Calculated properties

clean GaN(10-10), surface N atom (bonded to 3 Ga, and to Mo of the adsorbate; 0.1 Å above the adsorbate-free surface's top heavy atom) beside intact adsorbed MoF6, at a coverage of 1.01/nm²
functional: r2SCAN on r2SCAN+rVV10 geometries
atoms-in-molecules (AIM) charge on N in the ground state: -1.39 e

bare m-HfO₂(-111) surface, N atom (in C4H10N; bonded to 2 C, and to Hf of the surface) of the adsorbed product of the step SiH2(NEt2)2 → SiH2(NEt2)* + NEt2*, at a coverage of 0.76/nm²
functional: r2SCAN on r2SCAN+rVV10 geometries
remark: the product may have lower forms
atoms-in-molecules (AIM) charge on N in the ground state: -1.29 e
Bader atomic charge q(N) in the core-hole final state, hole charge counted: -1.19 e
Bader electron gain ΔN of the adsorbate in response to core ionization (overestimates the transferred charge): 0.30